Crystal	Symmetry	System	Functional	Remark	Result
Si3CGe2	P3m1	(11-20) surface, 5.4 Å film	LDA	-	average nearest-neighbour interatomic distance 2.138 Å; film thickness (nucleus to nucleus) 4.704 Å; smallest interatomic separation 1.811 Å
Ga2 Se1 Te1	R3m, #160	two-dimensional crystal, 2-layer-thick film	PBE+D3(BJ)	-	average nearest-neighbour interatomic distance 2.513 Å; thickness d from the bottommost to the topmost atom 12.98 Å; average interlayer distance d 8.077 Å
(110)-oriented Ba1 Cl2 F2 Sr1 surface	Imma, #74	8.6 Å thick	PBE	-	average nearest-neighbour interatomic distance 2.658 Å; film thickness (nucleus to nucleus) 6.641 Å; smallest interatomic separation 2.398 Å
(100)-oriented MoSi2-type Zr2Pd surface	-	5.0 Å thick	PBEsol	doubtful: the cell's symmetry or starting geometry may have kept it from a lower structure	average nearest-neighbour interatomic distance 2.809 Å; film thickness (nucleus to nucleus) 3.226 Å; smallest interatomic separation 2.773 Å